DFT results

Q: What does LAK on r2SCAN geometries give for an O atom (bonded to 2 In and 1 Zn; 3.97 Å from the defect) at an O vacancy (charge 0; the missing O was bonded to 1 In, 1 Ga and 2 Zn; nearest metals Zn at 2.1 Å, Ga at 2.2 Å, In at 2.3 Å, Zn at 2.4 Å and Zn at 3.0 Å) in amorphous InGaZnO4 of low density (4.75 g/cm³) (remark: such values missed their lab check; a learned potential made the glass)?
A: The ¹⁷O C_Q is -5.07 MHz.